Task: estimate the r2SCAN+U result for ScAu2NiO6 in No. 15.
Answer: electrons per atom (filled shells, Ni 3d) 8.1, band centre from the Fermi level (filled shells, Ni 3d) -3.26 eV, electrons per atom (filled shells, Au 5d) 8.7, band centre from the Fermi level (filled shells, Au 5d) -4.27 eV, electrons per atom (filled shells, Sc 3d) 1.1 and band centre from the Fermi level (filled shells, Sc 3d) -3.36 eV

Q: What does r²SCAN give for MoW5V4 in No. 12?
A: The electrons per atom (filled shells, V 3d) is 3.9, the band centre from the Fermi level (filled shells, V 3d) is -1.52 eV, the electrons per atom (filled shells, W 5d) is 5.0, the band centre from the Fermi level (filled shells, W 5d) is -2.53 eV, the electrons per atom (filled shells, Mo 4d) is 5.3 and the band centre from the Fermi level (filled shells, Mo 4d) is -2.44 eV.

Task: estimate the r²SCAN result for ScAg2Sb in P4/mmm.
Answer: electrons per atom (filled shells, Sb 5p) 3.9 and band centre from the Fermi level (filled shells, Sb 5p) -3.38 eV

Q: What does r2SCAN+rVV10 give for GaZn2NaCl6 in No. 15?
A: The electrons per atom (filled shells, Zn 3d) is 10, the band centre from the valence band top (filled shells, Zn 3d) is -6.37 eV, the electrons per atom (filled shells, Ga 4s) is 1.9, the band centre from the valence band top (filled shells, Ga 4s) is -2.36 eV, the electrons per atom (filled shells, Ga 4p) is 0.8 and the electrons per atom (filled shells, Cl 3p) is 5.6.

Q: What does r²SCAN give for PdRb2C2 in No. 164?
A: The electrons per atom (filled shells, Rb 4p) is 6.0, the band centre from the valence band top (filled shells, Rb 4p) is -11.51 eV, the electrons per atom (filled shells, Pd 4d) is 9.3, the band centre from the valence band top (filled shells, Pd 4d) is -1.46 eV, the electrons per atom (filled shells, C 2p) is 3.3 and the band centre from the valence band top (filled shells, C 2p) is -3.16 eV.

Q: What does r²SCAN give for AlGa3Y2 in No. 69?
A: The electrons per atom (filled shells, Y 4d) is 2.0, the band centre from the Fermi level (filled shells, Y 4d) is -1.93 eV, the electrons per atom (filled shells, Ga 4s) is 1.0, the band centre from the Fermi level (filled shells, Ga 4s) is -7.21 eV, the electrons per atom (filled shells, Ga 4p) is 2.4 and the band centre from the Fermi level (filled shells, Ga 4p) is -2.73 eV.

Q: What does r2SCAN+rVV10 give for SnGeSe2 in No. 26?
A: The electrons per atom (filled shells, Sn 5s) is 1.8, the band centre from the valence band top (filled shells, Sn 5s) is -5.71 eV, the electrons per atom (filled shells, Sn 5p) is 1.8, the electrons per atom (filled shells, Ge 4s) is 1.8, the band centre from the valence band top (filled shells, Ge 4s) is -6.98 eV and the electrons per atom (filled shells, Ge 4p) is 2.1.

Task: estimate the r2SCAN+rVV10 result for C15H19NO4S in No. 4.
Answer: electrons per atom (filled shells, C 2p) 2.7, band centre from the valence band top (filled shells, C 2p) -4.82 eV, electrons per atom (filled shells, H 1s) 0.6, band centre from the valence band top (filled shells, H 1s) -5.03 eV, electrons per atom (filled shells, O 2p) 4.6 and band centre from the valence band top (filled shells, O 2p) -4.04 eV

Q: What does r²SCAN give for Ga3Zn9La in No. 12?
A: The electrons per atom (filled shells, Ga 4s) is 1.4, the band centre from the Fermi level (filled shells, Ga 4s) is -6.87 eV, the electrons per atom (filled shells, Ga 4p) is 3.1 and the band centre from the Fermi level (filled shells, Ga 4p) is -3.95 eV.

Task: estimate the r²SCAN result for AlGaZnHf in No. 47.
Answer: electrons per atom (filled shells, Ga 4p) 2.5, band centre from the Fermi level (filled shells, Ga 4p) -3.94 eV, electrons per atom (filled shells, Al 3p) 2.3 and band centre from the Fermi level (filled shells, Al 3p) -4.11 eV

Q: What does r²SCAN give for Ti7As2S2 in No. 44?
A: The electrons per atom (filled shells, Ti 3d) is 3.1, the band centre from the Fermi level (filled shells, Ti 3d) is -1.77 eV, the electrons per atom (filled shells, As 4s) is 1.5, the band centre from the Fermi level (filled shells, As 4s) is -11.85 eV, the electrons per atom (filled shells, As 4p) is 3.9 and the band centre from the Fermi level (filled shells, As 4p) is -3.91 eV.

Q: What does r2SCAN+rVV10 give for AgBSe2 in No. 8?
A: The electrons per atom (filled shells, Ag 4d) is 9.8, the band centre from the valence band top (filled shells, Ag 4d) is -3.72 eV, the electrons per atom (filled shells, B 2p) is 2.3, the electrons per atom (filled shells, Se 4p) is 4.4 and the band centre from the valence band top (filled shells, Se 4p) is -3.27 eV.

Task: estimate the r²SCAN result for Cu9LaSr2 in No. 166.
Answer: electrons per atom (filled shells, La 5d) 2.5, band centre from the Fermi level (filled shells, La 5d) -2.61 eV, electrons per atom (filled shells, La 4f) 0.2, band centre from the Fermi level (filled shells, La 4f) -2.37 eV, electrons per atom (filled shells, Cu 3d) 9.8 and band centre from the Fermi level (filled shells, Cu 3d) -3.05 eV

Q: What does r²SCAN give for Mg3Rh3Sb in R-3m?
A: The electrons per atom (filled shells, Rh 4d) is 8.8, the band centre from the Fermi level (filled shells, Rh 4d) is -2.72 eV, the electrons per atom (filled shells, Sb 5s) is 1.6, the band centre from the Fermi level (filled shells, Sb 5s) is -10.90 eV, the electrons per atom (filled shells, Sb 5p) is 3.7 and the band centre from the Fermi level (filled shells, Sb 5p) is -4.61 eV.

Task: estimate the r²SCAN result for Mg2Ag2AsO6 in No. 12.
Answer: electrons per atom (filled shells, O 2p) 5.1 and band centre from the Fermi level (filled shells, O 2p) -3.07 eV

Q: What does r²SCAN give for Au3PdLa2Ge4 in No. 99?
A: The electrons per atom (filled shells, Au 5d) is 9.5, the band centre from the Fermi level (filled shells, Au 5d) is -5.21 eV, the electrons per atom (filled shells, Ge 4s) is 1.5, the band centre from the Fermi level (filled shells, Ge 4s) is -8.74 eV, the electrons per atom (filled shells, Ge 4p) is 2.9 and the band centre from the Fermi level (filled shells, Ge 4p) is -3.35 eV.

Task: estimate the r²SCAN result for SnGa5La12 in No. 71.
Answer: electrons per atom (filled shells, Ga 4p) 2.1, band centre from the Fermi level (filled shells, Ga 4p) -1.26 eV, electrons per atom (filled shells, Sn 5s) 1.4, band centre from the Fermi level (filled shells, Sn 5s) -6.97 eV, electrons per atom (filled shells, Sn 5p) 3.2 and band centre from the Fermi level (filled shells, Sn 5p) -1.68 eV

Q: What does r²SCAN give for Ru5FeZr2B2 in No. 127?
A: The electrons per atom (filled shells, Zr 4d) is 2.9, the band centre from the Fermi level (filled shells, Zr 4d) is -2.76 eV, the electrons per atom (filled shells, Fe 3d) is 6.4, the band centre from the Fermi level (filled shells, Fe 3d) is -3.33 eV, the electrons per atom (filled shells, Ru 4d) is 7.3 and the band centre from the Fermi level (filled shells, Ru 4d) is -2.67 eV.

Task: estimate the r²SCAN result for MoPuB4 in No. 55.
Answer: electrons per atom (filled shells, Pu 6d) 2.4, band centre from the Fermi level (filled shells, Pu 6d) -4.29 eV, electrons per atom (filled shells, Pu 5f) 5.2, band centre from the Fermi level (filled shells, Pu 5f) -1.25 eV, electrons per atom (filled shells, Mo 4d) 4.9 and band centre from the Fermi level (filled shells, Mo 4d) -3.19 eV

Task: estimate the r2SCAN+rVV10 result for Nb2Sb2S7 in Imm2.
Answer: electrons per atom (filled shells, Nb 4d) 3.9, electrons per atom (filled shells, Sb 5s) 1.8, band centre from the valence band top (filled shells, Sb 5s) -9.11 eV, electrons per atom (filled shells, Sb 5p) 2.5, electrons per atom (filled shells, S 3p) 4.4 and band centre from the valence band top (filled shells, S 3p) -3.62 eV

Q: What does r²SCAN give for GdVO8Se2 in No. 11?
A: The electrons per atom (filled shells, Gd 5d) is 1.1, the band centre from the valence band top (filled shells, Gd 5d) is -3.47 eV, the electrons per atom (filled shells, Gd 4f) is 7.1, the band centre from the valence band top (filled shells, Gd 4f) is -2.77 eV, the electrons per atom (filled shells, V 3d) is 2.9 and the band centre from the valence band top (filled shells, V 3d) is -3.49 eV.

Task: estimate the r²SCAN result for Sn5Rh3Dy2 in No. 36.
Answer: electrons per atom (filled shells, Dy 5d) 2.2, band centre from the Fermi level (filled shells, Dy 5d) -2.54 eV, electrons per atom (filled shells, Rh 4d) 8.5, band centre from the Fermi level (filled shells, Rh 4d) -2.49 eV, electrons per atom (filled shells, Sn 5s) 1.3 and band centre from the Fermi level (filled shells, Sn 5s) -7.72 eV

Q: What does r2SCAN+rVV10 give for PtLiCsCl6 in No. 149?
A: The electrons per atom (filled shells, Cs 5p) is 6.0, the band centre from the valence band top (filled shells, Cs 5p) is -6.45 eV, the electrons per atom (filled shells, Pt 5d) is 8.0, the band centre from the valence band top (filled shells, Pt 5d) is -3.28 eV, the electrons per atom (filled shells, Cl 3p) is 5.5 and the band centre from the valence band top (filled shells, Cl 3p) is -1.69 eV.

Q: What does r²SCAN give for GaIn3La2 in No. 69?
A: The electrons per atom (filled shells, In 5p) is 2.2, the band centre from the Fermi level (filled shells, In 5p) is -2.19 eV, the electrons per atom (filled shells, Ga 4s) is 1.0, the band centre from the Fermi level (filled shells, Ga 4s) is -6.68 eV, the electrons per atom (filled shells, Ga 4p) is 2.3 and the band centre from the Fermi level (filled shells, Ga 4p) is -2.24 eV.